{"formula": "PbBiAsO5", "sg": "#2", "xc": "r2SCAN", "volume [Å³ per atom]": 16.2}
{"formula": "AuCuIn2Bi4", "sg": "#156", "xc": "r2SCAN", "calculated band gap [eV]": 0.00}